formula & space group & system & method & calculated largest spacing between adjacent energy levels near the Fermi level [eV] & calculated HOMO-LUMO gap [eV] \\
\hline
NaAgIn2Te4 & I-42m, #121 & Hg_In, 1 in 8 & DFT-HSE06 & 0.969 & 0.000 \\